DFT results

| Formula | Space group | System | Functional | Result |
|---|---|---|---|---|
| ordered Sc$_{0.5}$In$_{0.5}$N | P3m1, #156 | N-site C (next to 3 In and 1 Sc), 1 in 18 | PBE0 | theoretical largest energy gap near the Fermi level 2.162 eV; theoretical energy of the lowest unoccupied state relative to the highest occupied state 2.162 eV; net μ$_{spin}$ per cell 1 μB; largest local magnetic moment (spin contribution) 0.492 μB |
| HfNbCN(11$\bar{2}$0) | R3m, #160 | 6.4 Å film | GGA-PBEsol | vacuum work function 3.39 eV |
| α-Ga$_{2}$O$_{3}$(0001) | R$\bar{3}$c, #167 | 9.0 Å film | GGA-PBE | surface energy σ 0.94 J/m^2 |
| wurtzite Si$_{0.5}$Ge$_{0.5}$ | P6$_{3}$mc, #186 | - | rev-vdW-DF2 | volume per atom 22.1 Å3/atom |
| Co$_{3}$NiSi$_{4}$ | R3, #146 | neutral Ni-site vacancy, 32-atom cell, from the pure elements | MACE-MPA-0 (machine-learned potential) | formation energy 1.27 eV |
| CsCd$_{4}$P$_{3}$(11$\bar{2}$0) | R$\bar{3}$m, #166 | 4.3 Å film | r2SCAN+D3(BJ)-ATM | electron affinity 1.95 eV |
| SrPd$_{2}$BiP(110) | I4mm, #107 | 4.4 Å film | GGA-PBEsol | electronic DOS in a window of about ±0.2 eV centered on the Fermi energy 0.526 states/eV per atom |
| Li$_{2}$AgP | P6$_{3}$/mmc, #194 | - | GGA-PBE | volume per atom 15.7 Å3/atom |